crystal & space group & case & theory & calculated energy band gap [eV] \\
\hline
TaIr$_3$Al$_2$ & P4/mmm & at 5 GPa & HSE06 & 0.0 \\
Sn$_4$H$_8$N$_2$S$_2$ & C2/c & - & GW (G0W0 from r2SCAN) & 2.7 \\